Compound; Symmetry; Case; Theory; Remark; Result; measured
ordered TaMoSe2.5Te1.5; P3m1, trigonal; neutral Ta_i center, 36-atom cell, from the pure elements; DFT (r2SCAN); doubtful: it includes the strain energy of another functional's geometry; defect formation energy 1.8 eV; -
Fe11Si; C2/m; Os substituting for Fe (site 1 of 5), 1 in 33; r2SCAN+rVV10; -; "electronic DOS in a window of about ±0.4 eV centered on the Fermi energy 0.609 states/eV per atom; spin polarization near the Fermi level -33.71 %; total spin moment per cell 82.75 μB; largest single-site spin moment (m_max) 2.808 μB"; -
CsCl-type InRh; -; Mn_Rh center, 1 in 16; r2SCAN+rVV10; -; electronic DOS in a window of about ±0.4 eV centered on the Fermi energy 0.401 states/eV per atom; -
InGa4Al3N8; P3m1; neutral Al vacancy (site 1 of 3), 48-atom cell; DFT (r2SCAN); -; "total spin moment per cell 2.909 μB; largest single-site spin moment (m_max) 0.494 μB"; -
Ca-La-Zn compound CaLaZn; I4mm, tetragonal; (110) surface plane, 7.6 Å film; DFT (r2SCAN); -; "nearest-neighbor distance averaged over all atoms 3.085 Å; film thickness measured between the outermost atomic centers 5.244 Å; shortest interatomic contact 3.040 Å"; -
nickel silicide Ni2Si3; P6_3/mmc, hexagonal; Al_Ni center, 1 in 12; DFT (r2SCAN); -; "length of lattice vector a 3.694 Å; unit-cell parameter c 11.11 Å; average bond length at the dopant site (8 nearest neighbors) 2.509 Å; ΔV_atom/V_atom 2.406 %"; -
Ca-Pd-In compound Ca4PdIn; C2/c, monoclinic; (001) surface plane, 11.2 Å film; r2SCAN+rVV10; -; computed band gap 0.0 eV; -
As3GeRh6Sr; P-6m2, hexagonal; Sn_As center, 1 in 9; PET-MAD-S 1.6 (machine-learned potential); -; ΔE_sub 0.6 eV; -
La2Zn4Al3Si; C222; Ga substituting for Zn (site 2 of 3), 1 in 12; vdW-DF2; doubtful: it includes the strain energy of another functional's geometry; ΔE_sub 0.0 eV; -
hexagonal Laves phase Be2W; -; Ta_W center, 1 in 12; DFT (PBEsol); -; electronic DOS in a window of about ±0.4 eV centered on the Fermi energy 0.267 states/eV per atom; -
cesium lead arsenide CsPbAs; Cm, monoclinic; Ba_Cs center, 1 in 12; DFT (r2SCAN); -; "length of lattice vector a 7.591 Å; lattice parameter b 4.455 Å; unit-cell parameter c 7.227 Å; average bond length at the dopant site (3 nearest neighbors) 3.175 Å; ΔV_atom/V_atom 0.053 %"; -
BeSe; P-3m1; -; HSE06+D3; -; "length of lattice vector a 3.619 Å; unit-cell parameter c 6.488 Å; mass per unit volume 3.971 g cm⁻³; nearest-neighbor distance averaged over all atoms 2.213 Å; mean Se–neighbor distance (4 nearest neighbors) 2.234 Å"; BeSe (sphalerite, F-43m): density 4.315 g/cm³
Cr3Si4; I4/mmm; (110) surface, 10.7 Å film; mBEEF; doubtful: it includes the strain energy of another functional's geometry; γ_surf 1.9 J/m2; -
Zr4CoGa; P4/mcc; (101) surface, 8.3 Å film; hybrid DFT (HSE06); -; workfunction 3.6 eV; -
Cu8GaAl2; P-1; (100) surface, 3.5 Å film; PET-MAD-S 1.6 (machine-learned potential); -; γ_surf 1.8 J/m2; -
RuSn2; I4/mcm; -; OFR2; -; electronic DOS in a window of about ±0.4 eV centered on the Fermi energy 0.655 states/eV per atom; -
ScMn6GaGe5; P-6m2; -; PBEsol+DMFT; -; "maximum dynamically screened moment of a d shell in the paramagnetic state 1.866 μB; largest unscreened (instantaneous) d-shell local moment 2.600 μB"; -
(010)-oriented CuSbSe surface; Pnma, orthorhombic; 6.1 Å film; TASK; -; computed smallest direct gap 0.872 eV; -
(010)-oriented CdCl2OPb surface; P2_1/c, monoclinic; 12.0 Å film; BEEF-vdW; -; ionisation energy 7.3 eV; -
ordered W0.25Mo0.75STe; Pmm2, orthorhombic; neutral V_Te center (next to 2 Mo and 1 W), 24-atom cell; DFT-LDA; -; computed ε(lowest unoccupied) − ε(highest occupied) 0.176 eV; -
NaCl-type gallium telluride; -; -; optB88-vdW; -; electronic DOS in a window of about ±0.4 eV centered on the Fermi energy 0.380 states/eV per atom; -
Hf2S4Se2Ta; C2/m, monoclinic; nanosheet, 1 layer; rVV10; -; electronic DOS in a window of about ±0.2 eV centered on the Fermi energy 0.364 states/eV per atom; -
Cu3Au-type Cu3Pd; -; Bi_Pd center, 1 in 8; HSE12s; -; electronic DOS in a window of about ±0.4 eV centered on the Fermi energy 0.208 states/eV per atom; -
MgCoAs; Pnma; -; N12; -; electronic DOS in a window of about ±0.4 eV centered on the Fermi energy 0.611 states/eV per atom; -